Simulation summary

compound, functional, remark, result
Fm-3m LaMg3(100) on Pm-3m ScF3(100), r2SCAN+rVV10, this method failed a lab check: work of separation, work of separation W_sep 0.751 J/m^2
orthorhombic CaCl2(110) on a SnSe(100) (Pnma) substrate, r2SCAN+rVV10, -, work of separation W_sep 0.216 J/m^2; shortest film–substrate distance 3.33 Å; interfacial dipole shift -0.0459 eV
Zr(0001) bonded to Sr-terminated SrHfO3(101), r2SCAN+rVV10, this method failed a lab check: a work of adhesion's change between two substrates, work of separation W_sep 1.69 J/m^2; interfacial work of adhesion (bounded above by 2γ of the metal) 1.69 J/m^2; Young contact angle θY 97.8 °
cubic Li2Se(111) on a rhombohedral NiBr2(0001) substrate, r2SCAN+rVV10, -, work of separation W_sep 0.231 J/m^2; shortest film–substrate distance 2.92 Å; interfacial dipole shift -0.345 eV
δ-NbN(100) on a cubic NiAl(110) substrate, r2SCAN+rVV10, -, work of separation W_sep 1.91 J/m^2; shortest film–substrate distance 1.94 Å; Φ(NbN) − Φ(NiAl) -1.79 eV
"hexagonal HfB2(0001) on an orthorhombic Pd3S(001) substrate, coincidence cell 3", r2SCAN+rVV10, -, work of separation W_sep 4.52 J/m^2; shortest film–substrate distance 2.45 Å; Φ(HfB2) − Φ(Pd3S) -0.570 eV
Ta(110) on S-ended Ti2SC(0001) (211 MAX structure), r2SCAN+rVV10, -, work of separation W_sep 3.49 J/m^2; interfacial work of adhesion (bounded above by 2γ of the metal) 3.49 J/m^2; Young contact angle θY 77.2 °; interface spacing 1.95 Å
InSe(0001) (P63/mmc) on a SnSe(100) (Pnma) substrate, r2SCAN+rVV10, -, work of separation W_sep 0.278 J/m^2; shortest film–substrate distance 3.43 Å; interfacial dipole shift 0.0219 eV